First-principles data

Calculations on the reaction Si3H8 → SiH(SiH3)2* + H* on amorphous HfO2 film surface with an areal OH density of 6.7/nm² (cell footprint 1.19 nm²) with rev-vdW-DF2//r²SCAN+rVV10 (remark: not checked against measurements; one patch of a glass that a learned potential made) yield a reaction energy (from the separated reactants to the adsorbed products) of 0.40 eV. With RPBE//r²SCAN+rVV10, we obtain for bis(cyclopentadienyl)ruthenium adsorbed on TiN(111), with a full layer of NH in the places of the next N (0.93 nm² cell) (remark: not checked against measurements) a molecular adsorption energy (negative if bound) of 0.33 eV. With optB88-vdW//r²SCAN+rVV10, we obtain for the reaction Mo(CO)6 → Mo(CO)5* + CO at a full inhibitor layer of octylphosphonic acid (bound by OctPO3H2 + OH* → PC8H18O3* + H2O; 4.1 per nm²), less one molecule per cell, on amorphous SiO2 with 4.1 OH per nm² (1.45 nm² cell) (remark: not checked against measurements; one patch of a glass that a learned potential made; the reference layer relaxed to a lower form; the slab has a lower form) a reaction energy (from the separated reactants to the adsorbed products) of 0.69 eV.